Simulation summary

HgGaAlTe3Se (P1) by PET-OMAD-S+D3(BJ) (machine-learned potential) -> shear modulus (VRH average) 18.85 GPa, E_VRH 48.19 GPa, ω_max(Γ) of the simulation cell 358.5 cm^-1, energy relative to the composition-weighted average of HgGaAlTe4 and HgGaAlSe4 in their I-4 forms 6.305 meV atom⁻¹, Voigt-Reuss-Hill Poisson ratio ν_VRH 0.278, longitudinal wave velocity of the polycrystalline aggregate 3.110 km s⁻¹